{"formula": "Al6GaSb7", "sg": "No. 160", "xc": "DFT (PBEsol)", "bulk modulus [GPa]": 54}
{"formula": "Hg3S4Zn", "sg": "No. 160", "xc": "DFT (LDA)", "bulk modulus [GPa]": 68}